Computed values

At the LDA level, the (110) surface of SrPbSe2 (space group P4/mmm) (15.4 Å film) shows an E_vac − E_VBM of 4.58 eV.

At the LDA level, a rhombohedral Ba₂NF(101̄0) slab (space group R3̄m) (3.4 Å thick film) shows an E_vac − E_VBM of 0.66 eV.

According to PBEsol, a monoclinic Cd₂Hg₂STe₃(010) slab (space group Cm) (6.7 Å thick film) has an E_vac − E_VBM of 5.22 eV.

At the HLE17 level, a 2D slab of rhombohedral aluminium chloride (AlCl₃) (space group R3̄) (2 layers thick) shows an E_vac − E_VBM of 9.81 eV.